Computed values

Calculations on substitutional N on the O site in amorphous Ga-Zn-O (Ga:Zn = 1:2) (charge +1, as N bonded to an O, with O bonded to Ga at 2.03 Å, Zn at 2.04 Å, Zn at 2.22 Å, and N bonded to Ga at 1.98 Å, Ga at 2.00 Å, Zn at 2.09 Å) with r2SCAN (remark: a learned potential made the glass) yield a O-N bond length of 1.514 Å, a highest harmonic wavenumber of the defect's atoms, with the host held of 784 cm-1, a Bader charge of that O of -0.90 e and a Bader charge of that N of -0.90 e.